First-principles data

Calculations on MgNiTiO9P2 (space group Pnma) with r²SCAN+U yield an EFG tensor eigenvalue Vzz for Mg of 1.57 ×10²¹ V/m², an electric field gradient asymmetry η at the magnesium nucleus of 0.35, a Mg NQCC (absolute value) of 7.56 MHz, a highest nuclear quadrupole resonance frequency of magnesium of 2.22 MHz, an EFG tensor eigenvalue Vzz for Ni of -0.56 ×10²¹ V/m² and an electric field gradient asymmetry η at the nickel nucleus of 0.96.
With r²SCAN+rVV10, we obtain for RbHgInI4 (space group C2/m) an EFG tensor eigenvalue Vzz for Rb of -1.72 ×10²¹ V/m², an electric field gradient asymmetry η at the rubidium nucleus of 0.49, a Rb NQCC (absolute value) of 5.54 MHz, a highest nuclear quadrupole resonance frequency of rubidium of 2.88 MHz, an EFG tensor eigenvalue Vzz for In of -1.59 ×10²¹ V/m² and an electric field gradient asymmetry η at the indium nucleus of 0.57.